## EtCOOH adsorbed on amorphous SiO2 with 4.1 OH per nm², coverage 0.69 × 10¹⁴ cm⁻², molecular state
r2SCAN+rVV10 results
remark: one small patch, and a learned potential made the glass; the surface is metastable, as it has a lower form
deformation energy of the surface: 0.07 eV
deformation energy of the adsorbate: 0.04 eV
interaction energy of the deformed adsorbate and surface: -1.29 eV
nonlocal dispersion term of the adsorption energy: -0.36 eV

## InMe3 adsorbed on Si(100)-(2×1), with one OH and one H on each dimer, and every OH on the same side of the row, coverage 0.85 × 10¹⁴ cm⁻², molecular state
r2SCAN+rVV10 results
deformation energy of the surface: 0.10 eV
deformation energy of the adsorbate: 0.07 eV
interaction energy of the deformed adsorbate and surface: -1.08 eV
nonlocal dispersion term of the adsorption energy: -0.33 eV